Q: What does r2SCAN give for Na3U2NpS6 [C2/m]?
A: The U 6d contribution to N(E$_{F}$) in states per eV per U atom is 0.12, the U 5f contribution to N(E$_{F}$) in states per eV per U atom is 0.25, the Np 6d contribution to N(E$_{F}$) in states per eV per Np atom is 0.10, the Np 5f contribution to N(E$_{F}$) in states per eV per Np atom is 0.025 and the S 3p contribution to N(E$_{F}$) in states per eV per S atom is 0.020.

Task: estimate the r2SCAN result for tetragonal BiGa$_{3}$Pt$_{4}$Ba$_{2}$ [P-4m2].
Answer: Ba 5d contribution to N(E$_{F}$) in states per eV per Ba atom 0.34, Pt 5d contribution to N(E$_{F}$) in states per eV per Pt atom 0.25, Ga 4s contribution to N(E$_{F}$) in states per eV per Ga atom 0.085, Ga 4p contribution to N(E$_{F}$) in states per eV per Ga atom 0.39, Bi 6s contribution to N(E$_{F}$) in states per eV per Bi atom 0.028 and Bi 6p contribution to N(E$_{F}$) in states per eV per Bi atom 0.46

Q: What does r2SCAN give for Sc2CuZn3 [Pmm2]?
A: The Sc 3d contribution to N(E$_{F}$) in states per eV per Sc atom is 0.90, the Cu 3d contribution to N(E$_{F}$) in states per eV per Cu atom is 0.086 and the Zn 3d contribution to N(E$_{F}$) in states per eV per Zn atom is 0.011.

Q: What does r²SCAN+rVV10 give for Ba6AsTe2Cl3 [C2/m]?
A: The Ba 5d contribution to N(E$_{F}$) in states per eV per Ba atom is 0.65, the As 4s contribution to N(E$_{F}$) in states per eV per As atom is 0.001, the As 4p contribution to N(E$_{F}$) in states per eV per As atom is 0.052, the Te 5s contribution to N(E$_{F}$) in states per eV per Te atom is 0.001, the Te 5p contribution to N(E$_{F}$) in states per eV per Te atom is 0.034 and the Cl 3p contribution to N(E$_{F}$) in states per eV per Cl atom is 0.024.

Task: estimate the r2SCAN result for cubic AgPtPdSb [F-43m].
Answer: Pd 4d contribution to N(E$_{F}$) in states per eV per Pd atom 0.26, Pt 5d contribution to N(E$_{F}$) in states per eV per Pt atom 0.35, Ag 4d contribution to N(E$_{F}$) in states per eV per Ag atom 0.059, Sb 5s contribution to N(E$_{F}$) in states per eV per Sb atom 0.072 and Sb 5p contribution to N(E$_{F}$) in states per eV per Sb atom 0.42

Q: What does r2SCAN give for tetragonal In$_{6}$Pd [P4/mmm]?
A: The Pd 4d contribution to N(E$_{F}$) in states per eV per Pd atom is 0.22, the In 5s contribution to N(E$_{F}$) in states per eV per In atom is 0.11 and the In 5p contribution to N(E$_{F}$) in states per eV per In atom is 0.35.

Q: What does r2SCAN give for Zr2TiRh2In3 [Amm2]?
A: The Zr 4d contribution to N(E$_{F}$) in states per eV per Zr atom is 0.46, the Ti 3d contribution to N(E$_{F}$) in states per eV per Ti atom is 0.69, the Rh 4d contribution to N(E$_{F}$) in states per eV per Rh atom is 0.33, the In 5s contribution to N(E$_{F}$) in states per eV per In atom is 0.021 and the In 5p contribution to N(E$_{F}$) in states per eV per In atom is 0.20.

Q: What does r2SCAN give for monoclinic NiSbS (nickel antimonide sulfide) [P2$_{1}$/c]?
A: The Ni 3d contribution to N(E$_{F}$) in states per eV per Ni atom is 0.60, the Sb 5s contribution to N(E$_{F}$) in states per eV per Sb atom is 0.085, the Sb 5p contribution to N(E$_{F}$) in states per eV per Sb atom is 0.23 and the S 3p contribution to N(E$_{F}$) in states per eV per S atom is 0.24.